harmonic transition-state theory on RPBE//rev-vdW-DF2 run on chd* → cyclo[CH2CHCHCHCHCH]* + H* over iridium (111) precovered with 6.8 chlorine atoms per nm², 1.03 nm² cell, chd: 1,3-cyclohexadiene (remark: the barrier may be too high, as the path starts above the reactants' lowest state; the layer rearranges into a higher form than its reference, and a lower one may exist; may be too fast, as any rise to the separated fragments isn't counted; the reactant is unbound in this method, so this means little) finished: 200 °C forward rate constant, log10(k/s⁻¹) = 6.4, 300 °C forward rate constant, log10(k/s⁻¹) = 7.6, 400 °C forward rate constant, log10(k/s⁻¹) = 8.4
HSE06 on r2SCAN geometries run on a-InGaZnO (In:Ga:Zn = 2:3:1), In atom (bonded to 5 O at 2.08 to 2.18 Å), quenched structure 7, no defects (remark: such values missed their lab check, which had only other elements; a learned potential made the glass) finished: QCC C_Q for In-115 = 263 MHz
r2SCAN on HSE06 geometries run on quartz (SiO2) in P3221, Si-site Ga paired with O-site S, charge 0, spin 1/2, about C1 symmetry, nucleus: O with 2 Si at 1.62 Å, 3.08 Å from the atom with the most spin (remark: in a test radical the isotropic part was over 25% off the all-electron value) finished: a_iso(¹⁷O) = -14.6 MHz, A_dip(¹⁷O) (A∥ = A_iso + 2A_dip) = -4.44 MHz
r2SCAN+rVV10 run on single Nb atom adsorbed on clean orthorhombic NiSi(010) (Pnma axes, b shortest) (remark: this method missed its lab check on metal adatoms; the adatom is only metastable, as it can enter the surface; the thin slab distorts; the surface is metastable, as it has a lower form) finished: atomic adsorption energy with respect to the isolated atom (negative means binding) = -6.540 eV
r2SCAN+rVV10 run on clean MgO(100), etch step CCl4(g) → CCl3 (on 2 Mg) + Cl (on 2 Mg), where the CCl3 is held only through its Cl, with no bond from its C to the surface (CCl4 breaking its C-Cl bond), supercell cross-section 1.41 nm² (remark: the saddle may be that of another motion) finished: chlorine–carbon separation in the transition state for the bond that breaks = 3.69 Å, lower bound on the imaginary frequency of the transition state = 236 cm-1
r2SCAN run on hexagonal La2O3, La-site vanadium, total magnetization (μB): 1 for q = +3, 0 for q = +2 (remark: one charge would lose its carrier to a band; the host itself traps this carrier about as well; this method missed its lab check) finished: charge-state transition level (3+/2+) referenced to the VBM = -0.16 eV, charge-state transition level (3+/2+) under the CBM = 4.38 eV
optB88-vdW//rev-vdW-DF2 run on Co(tmeda)(CH3)Cl* + H* → Co(tmeda)Cl* + CH4* on the Co(0001) surface, tmeda: tetramethylethylenediamine (remark: the same calculation in rev-vdW-DF2 missed its lab check; the barrier may be far too high, as the path may not begin at the reactant's lowest pose; only an estimate, as no saddle converged; further bonds break past the saddle) finished: energy barrier measured from the isolated adsorbed reactants = 1.52 eV
r2SCAN run on Zn-on-Hf substitutional defect near the amorphous HfO2/amorphous InGa3Zn2O8 heterointerface, distance to interface 2 = 5.6 Å, in a-HfO2, O coordination number 7 (remark: one site in one model; a metastable level in HSE06; the glass itself may hold the carrier; includes a wider rearrangement of the stack; not converged with the cell's size; the same calculation in HSE06 missed its lab check) finished: ε(-1/-2) − E_VBM, a-InGa3Zn2O8 = 0.41 eV
HSE06 ΔSCF run on Al2O3 on GaN(0001), Ga atom (bonded to 1 H at 1.64 Å and 3 N at 1.94 to 1.97 Å; bonded to the added H; 0.9 Å into the GaN from the interface at the Ga face (0001) of GaN) at an O vacancy with added 2 H (charge 0; 0.7 Å into the amorphous Al2O3 from the interface at the Ga face (0001) of GaN) in a stack (remark: atoms' shifts narrowly missed their lab check; one small model of the interface; the glass has partly ordered) finished: Ga 2p core-level shift (CLS) referenced to the same atom in the defect-free cell = 0.03 eV
r2SCAN on HSE06 geometries run on wurtzite AlN in P63mc, Al-site Hf paired with Al-site Y, charge -1, spin 1, about Cs symmetry, nucleus: N with 3 Al at 1.86 to 1.88 Å, 1 Hf at 2.12 Å and 1 Y at 2.97 Å, 2.12 Å from the atom with the most spin (remark: in a test radical the isotropic part was over 25% off the all-electron value) finished: a_iso(¹⁴N) = 7.24 MHz, nitrogen-14 anisotropic hyperfine parameter (A∥ − a)/2 = -0.91 MHz
RPBE//r2SCAN+rVV10 run on NH2/NH-terminated β-Si3N4(0001) (6.0 NH2/nm², 6.0 NH/nm²), etch step (*N)2(*NH)Si(CF3) + HF(g) → (*N)2(*NH)SiF + CHF3(g) (HF replacing CF3), supercell cross-section 1.50 nm² (remark: not checked against measurements) finished: energy change on adsorption of the intact reactant (negative if bound) = -0.32 eV, ΔE (separated reactants → separated products) = -2.05 eV, reaction energy from separated reactants to adsorbed products = -2.04 eV, desorption energy E_des of the volatile product = -0.01 eV
LAK ΔSCF on r2SCAN geometries run on amorphous oxide of Ga and Zn in the atomic ratio 1:2, Zn atom (with a share of the trapped electrons; neighbours O at 2.03 and 2.05 Å; nearest metal Zn at 2.64 Å; 2.63 Å from the defect) at interstitial H (charge -1; as a hydroxyl; nearest metals Zn at 2.4 Å, Zn at 2.6 Å, Zn at 2.6 Å, Zn at 2.6 Å and Zn at 2.7 Å) (remark: not checked against measurements; a learned potential made the glass; metals trap two of the electrons, and in HSE06 such forms are almost never as stable as charge +1; includes a lasting rearrangement of the glass; without the cell's charged background, about 0.2 eV higher per unit of positive charge) finished: ΔBE(Zn 2p) relative to the Zn mean in the defect-free film = 0.33 eV
r2SCAN run on Fe at the Σ5 (210)[001] symmetric tilt grain boundary in bcc Mo, substituting on the most compressed Mo site, one solute atom per 0.89 nm² (remark: this method missed its lab check) finished: impurity segregation energy with respect to the substitutional position in bulk Mo (negative = attractive) = -0.39 eV
rev-vdW-DF2//r2SCAN+rVV10 run on otherwise clean Ge(001)-2×1, reaction Si2H5* → SiH2* + SiH3* (decomposition of an adsorbed fragment; the group's SiH3 moves to a surface Ge atom that is bonded to its site, and its Si atom bonds to a surface Ge atom that is bonded to its site) at neighbouring atoms of two dimers in one row (Ge-Si2H5 and Ge-H), 2.56 nm² cell (remark: not checked against measurements; a state with two lone dangling bonds may have a lower, spin-polarized form) finished: ΔE_rxn = 0.05 eV
r2SCAN run on amorphous In-Ga-Zn oxide (In:Ga:Zn = 2:1:3), O atom (bonded to 4 In; 3.62 Å from the defect) at an O vacancy holding one H (charge +1; as H on metal; the missing O was bonded to 1 In and 2 Zn; nearest metals Zn at 1.8 Å, In at 2.0 Å, Zn at 2.6 Å, Zn at 3.4 Å and Zn at 3.4 Å) (remark: such values missed their lab check; a learned potential made the glass) finished: ¹⁷O C_Q = -3.45 MHz, η_Q = 0.65
HSE06 on r2SCAN geometries run on amorphous oxide of In and Zn in the atomic ratio 1:3, O atom (bonded to 4 Zn; 3.95 Å from the defect) at an O vacancy (charge +2; the missing O was bonded to 3 In and 1 Zn; nearest metals In at 2.0 Å, Zn at 2.3 Å, In at 2.4 Å, In at 2.7 Å and In at 3.5 Å) (remark: such values missed their lab check; a learned potential made the glass; includes a lasting rearrangement of the glass) finished: ¹⁷O C_Q = 2.61 MHz
r2SCAN with HSE06 band edges run on w-InN, In-site Ag (remark: a charge may not be stable; a further charge may be stable; this method missed its lab check) finished: max. stable charge state q = 2 e
r2SCAN+rVV10 run on Ni6 cluster adsorbed on clean RuO2(110), no chemical reaction with the support (remark: this method missed its lab check; rests on an intact structure that is metastable against reacting with the surface; the slab's magnetism may be an artefact) finished: energy of the non-flat (heaped or upright) geometry referenced to the flat-lying geometry = 0.39 eV
RPBE//r2SCAN+rVV10 run on hydroxylated m-ZrO2(001) slab carrying 7.5 bridging OH groups per square nanometre, reaction O-Zr(NMe2)3* + H2O → O-Zr(NMe2)2(OH)* + HNMe2 (co-reactant's ligand exchange; following O-H* + Zr(NMe2)4 → O-Zr(NMe2)3* + HNMe2; the grafted Zr is bonded to two O and one OH of the surface), slab area 1.07 nm² per cell (remark: not checked against measurements) finished: energy change on reactant adsorption (adsorbed minus separated) = -0.12 eV, ΔE_rxn (separated reactants → separated products) = -0.52 eV, overall reaction energy at the most favourable site found (isolated reactants → isolated products) = -1.78 eV, reaction energy from isolated reactants to adsorbed products (before desorption) = -0.17 eV, desorption energy of the gaseous byproduct = -0.35 eV
optB88-vdW//rev-vdW-DF2 run on the reaction SiH3N(CH3)2* → N(CH3)2* + SiH3* on Si-terminated tetragonal MoSi2(112) precovered with 14.5 F per nm², 1.24 nm² cell (remark: the same calculation in rev-vdW-DF2 missed its lab check on clean surfaces' barriers; the surface itself rearranges; the layer has a lower arrangement that the search missed; the barrier may be too high, as the path starts above the reactants' lowest state; the layer rearranges into a higher form than its reference, and a lower one may exist; may include a further rebuilding of the surface) finished: transition-state energy relative to the adsorbed reactant = 2.85 eV
ωB97X-D3(BJ) run on transition structure for the gas-phase reaction of Mo(CO)5 with SiH(OSiH3)3 to give MoH(Si(OSiH3)3)(CO)5, singlet path; second reactant: a molecular model of a hydride; surface modeled: silica finished: imag. freq. (abs. value) = 31 cm-1, overall charge on the first reactant's atoms by Hirshfeld (stockholder) partitioning = 0.06 e
r2SCAN+rVV10 run on shorted capacitor of polar (Pca21) Hf0.5Zr0.5O2 (001) on Ti-ended TiN(111) and under Au(111), 8 cation planes thick, ordered alloy, rock-salt TiN and fcc Au strained to fit the film, abrupt single-domain model, polarization counted from cubic fluorite, polarized away from the top interface, planes counted from the interface that the polarization points away from (remark: not checked against measurements; the film became distorted at an interface) finished: LDOS at E_F (cation plane 1) = 0.010 per eV per cation, LDOS at E_F (cation plane 2) = 0.00092 per eV per cation, LDOS at E_F (cation plane 3) = 7e-05 per eV per cation, LDOS at E_F (cation plane 4) = 2.6e-05 per eV per cation, LDOS at E_F (cation plane 5) = 0.00028 per eV per cation, LDOS at E_F (cation plane 6) = 0.0054 per eV per cation
r2SCAN run on h-BN in P63/mmc, Mg on B's site next to O on N's site, at the measured lattice, charge 0 (remark: such values missed their lab check) finished: initial-state ΔBE(N 1s) vs. defect-free crystal (single atom at r = 1.9 Å from defect center) = -2.37 eV, initial-state ΔBE(N 1s) vs. defect-free crystal (single atom at r = 2.0 Å from defect center) = -2.36 eV, N 1s core-electron binding energy shift ΔCEBE referenced to defect-free bulk (initial-state model, mean of 2 atoms at a distance of 2.7 Å from the defect centre) = 0.12 eV, initial-state ΔBE(N 1s) vs. defect-free crystal (single atom at r = 3.0 Å from defect center) = 1.15 eV, N 1s core-electron binding energy shift ΔCEBE referenced to defect-free bulk (initial-state model, mean of 2 atoms at a distance of 3.4 Å from the defect centre) = 0.21 eV
r2SCAN+rVV10//rev-vdW-DF2 run on gaseous BeCl2 in the saturated vapor over solid BeCl2, framework structure with I41/acd symmetry and 16 formula units per primitive cell (remark: the same calculation in rev-vdW-DF2 missed its lab check on differences between like compounds; melting and decomposition are ignored) finished: y_i at T_sat(1 Torr) = 0.73